Calculated properties

r²SCAN+U run on 15R-barium manganite finished: closest Mn–O contact distance = 1.88 Å, closest Ba–O contact distance = 2.84 Å
r²SCAN run on intermetallic VMnNi14 (P4/mmm, tetragonal) finished: shortest Ni–Ni bond length = 2.46 Å, closest Mn–Ni contact distance = 2.48 Å, closest V–Ni contact distance = 2.48 Å